First-principles data

crystal, symmetry, case, theory, remark, result
IrTaO4, P2_1/c, -, PBEsol, without LO-TO splitting, top optical phonon 723 cm⁻¹
Ti2SiO6, C2, "-3% [001] uniaxial strain, lateral dimensions fixed", r²SCAN, doubtful, mean electron mass 1.83 electron masses